| Formula | Method | Remark | Result |
|---|---|---|---|
| gas-phase reaction Ta(NEt2)5 + H2S → Ta(NEt2)4(SH) + HNEt2 | ωB97M(2)//PBE0-D3(BJ) | not checked against measurements; the barrier from the reactants' complex may be much higher | one-step enthalpic barrier at 298 K, measured from the isolated reactants 30.9 kJ mol⁻¹ |
| gas-phase oxidative addition WCp2 + CH3OH → WH(CH3O)Cp2 | ωB97M-V//ωB97X-D3(BJ) | this method missed its lab check on activation energies; strong spin-orbit coupling is left out | ΔH‡ (298 K, singlet path, vs. separated reactants) 24.1 kJ mol⁻¹ |
| exchange reaction SiCl4(g) + SiH4(g) → SiHCl3(g) + SiH3Cl(g) | r2SCAN-D4//ωB97X-D3(BJ) | not checked against measurements | ΔH‡ (298 K, singlet path, vs. separated reactants) 176.7 kJ mol⁻¹ |
| gas-phase reaction SiH3(NEt2) + NH3 → SiH2(NH2)(NEt2) + H2 | CCSD(T)//PBE0-D3(BJ) | not checked against measurements; the barrier from the reactants' complex may be much higher | one-step enthalpic barrier at 298 K, measured from the isolated reactants 149.4 kJ mol⁻¹ |
| gas-phase reaction Hf(OMe)4 → HfH(OMe)3 + HCHO | ωB97M-V//PBE0-D3(BJ) | not checked against measurements; the saddle lies below the separated products | single-step enthalpy barrier at 298 K 225.1 kJ mol⁻¹; Gibbs free energy of activation at 298 K and 1 bar (one step) 222 kJ mol⁻¹; Gibbs free energy of activation at 500 K and 1 bar (one step) 218 kJ mol⁻¹; Gibbs free energy of activation at 700 K and 1 bar (one step) 213 kJ mol⁻¹ |
| gas-phase ligand substitution of TaCl5 with SiH3N(CH3)2, giving Ta(N(CH3)2)Cl4 and releasing SiH3Cl | PBE0-D3(BJ)//ωB97X-D3(BJ) | not checked against measurements | ΔH‡ (298 K, singlet path, vs. separated reactants) 10.2 kJ mol⁻¹ |
| gas-phase reaction Al(N(CH3)2)Br2 → AlHBr2 + CH3NCH2 | CCSD(T)//PBE0-D3(BJ) | the same calculation in ωB97M-V missed its lab check on main-group barriers; the saddle lies below the separated products | single-step activation enthalpy at 298 K 167.1 kJ mol⁻¹ |
| the gas-phase reaction InH2(nPr) → InH3 + propene | CCSD(T)//PBE0-D3(BJ) | not checked against measurements | single-step enthalpy barrier at 298 K 135.8 kJ mol⁻¹ |